Simulation summary

Formula, Symmetry, System, Theory, Calculated band gap [eV], experiment
NiPd3S4 (nickel palladium sulfide), "P4_2/m, tetragonal", -, hybrid DFT (HSE06), 1.05, -
Ba2PbI6 (barium lead iodide), "P-62m, hexagonal", -, HSE06+D3, 3.08, -
NaTlRe2O8 (sodium thallium rhenium oxide), "I-4, tetragonal", -, DD-r²SCANH with spin-orbit coupling, 5.10, -
Ni2Ta6C3S6, R-3m, -, r²SCAN+rVV10, 0.00, -
KAl(SO4)2, P-3, -, an optimally tuned hybrid, 10.64, -
Co2F6·3H2O, "Cm, monoclinic", -, r²SCAN+rVV10, 1.19, -
titanium dioxide(B), -, -, DD-r²SCANH, 4.85, "band gap = 3.0 eV (TiO2 (B), n-type)"
Ac4Cu3IrO12 (actinium copper iridium oxide), "P2/m, monoclinic", -, DFT (r2SCAN), 0.00, -
4H-tin diselenide, "P6_3mc, hexagonal", -, optB86b-vdW, 0.19, SnSe2 (P-3m1): band gap = 1.03 eV
CdZn3Te4 (cadmium zinc telluride), "P-43m, cubic", -, hybrid DFT (HSE06), 1.91, -
magnesium orthotellurate, "R3, rhombohedral", -, r²SCAN+rVV10, 3.96, -
Ba4Nb2O9 (barium niobium oxide), "Imm2, orthorhombic", -, DFT (r2SCAN), 3.61, -
Sc2TiVC4, Pmmn, -, DFT (r2SCAN), 0.00, -
silver antimony sulfide, "Fd-3m, cubic", -, hybrid DFT (HSE06), 0.89, AgSbS2 (phase not stated): band gap = 1.73 eV
CuAs4Br, "P-1, triclinic", -, hybrid DFT (HSE06), 1.11, -
Rb6AuO2I, "Fm-3m, cubic", -, hybrid DFT (HSE06), 1.70, -
KSrSb, Pnma, -, hybrid DFT (HSE06), 2.05, -
lithium metasilicate, "P3_1, trigonal", -, hybrid DFT (HSE06), 7.16, -
Li4Fe3MoO8 (lithium iron molybdenum oxide), "R-3m, rhombohedral", -, r²SCAN+U, 0.90, -
Ba2AgO2Cl, "P6_3/mmc, hexagonal", -, hybrid DFT (HSE06), 4.07, -
Li2PbO2 (lithium lead oxide), "C2/c, monoclinic", -, hybrid DFT (HSE06), 3.16, -
KPd3TlS2 (potassium palladium thallium sulfide), "R-3m, rhombohedral", -, DFT (r2SCAN), 0.00, -
NaGaSe2S2, "P1, triclinic", -, DD-r²SCANH with spin-orbit coupling, 2.49, -
KSc2SbSe2, "P-3m1, trigonal", -, DFT (r2SCAN), 0.10, -
LaIrAl2Si (lanthanum iridium aluminum silicide), "I4mm, tetragonal", -, DFT (PBE), 0.00, -
Li2Mn2O5 (lithium manganese oxide), "P-1, triclinic", -, r²SCAN+U, 1.38, -
CuTaTe2Se, "Pnma, orthorhombic", -, r²SCAN+D4, 0.00, -
CaYAs (calcium yttrium arsenide), "Pnma, orthorhombic", spin-unpolarized, DFT (PBE), 0.00, -
Cs2TlInF6 (cesium thallium indium fluoride), "Fm-3m, cubic", -, r²SCAN+rVV10, 4.47, -
cubic barium fluoride, -, -, hybrid DFT (HSE06), 8.74, band gap = 10.6 eV
Cs2AgTaS4 (cesium silver tantalum sulfide), "C2, monoclinic", -, HSEsol, 3.39, -
Cd(CN)2, P-3m1, -, DFT (r2SCAN), 3.61, -